Crystal & System & Functional & Remark & Result \\
\hline
monoclinic hafnia & H-N pair (H_i–N_i), total magnetic moment 0 μB for q = +2 and 1 μB for q = +1, metastable configuration at q = +1 & r²SCAN & one charge is never the lowest (negative U) & generalized coordinate change ΔQ, charge states +2/+1 6.13 amu^½ Å; maximum displacement of any atom between the q = +2 and q = +1 geometries 1.34 Å \\
beta-silicon nitride & Cr replacing Si, total magnetic moment 3 μB for q = -1 and 4 μB for q = -2 & DD-r2SCAN & - & generalized coordinate change ΔQ, charge states -1/-2 1.23 amu^½ Å; maximum displacement of any atom between the q = -1 and q = -2 geometries 0.13 Å \\